Computed values

compound, case, theory, remark, quadrupole coupling C_Q of ¹⁷O [MHz]
amorphous form of InGaZnO4, "O atom (bonded to 2 In, 1 Ga and 1 Zn; 3.18 Å from the defect) at an O vacancy (charge +2; the missing O was bonded to 1 In, 1 Ga and 1 Zn; nearest metals In at 2.1 Å, Ga at 2.3 Å, Zn at 2.4 Å, In at 3.0 Å and In at 3.4 Å)", HSE06 on r²SCAN geometries, such values missed their lab check; a learned potential made the glass, -2.87